First-principles data

With r2SCAN+rVV10, we obtain for monoclinic C5H5ClCuN3O2 (space group P2_1/c) an elastic constant (C46) of -2.4 GPa.
With r2SCAN+rVV10, we obtain for hexagonal Fr3OAt (space group P6_3/mmc) a mean Bader charge (Fr) of 0.75 e, a mean Bader charge (O) of -1.45 e and a mean Bader charge (At) of -0.80 e.
With r²SCAN, we obtain for SrMg2Pd (space group Cmcm) an elastic constant (C44) of 18.8 GPa, an elastic constant (C55) of 20.0 GPa and an elastic constant (C66) of 24.6 GPa.
Calculations on orthorhombic Al3Ru (space group Cmcm) with r²SCAN yield a volume of 15.0 Å³/atom.